We ran r²SCAN on V2MgO4 (space group I41/amd, no. 141) and found that its shear modulus is 67 GPa and its Young's modulus is 178 GPa.
When the (311) surface of zinc-blende AlAs (space group F-43m) is calculated with r2SCAN+rVV10 (remark: may be polar), the surface energy is 1.26 J/m2.